Calculated properties

Within r²SCAN with semicore states, a Ga atom (bonded to 4 O at 1.85 to 1.87 Å) in a-InGaZnO4 (cooling rate 3 K/ps) (defect-free, quenched sample 8) (remark: such values missed their lab check; a learned potential made the glass) is found to have a ⁷¹Ga quadrupole coupling constant (C_Q) of 10.7 MHz.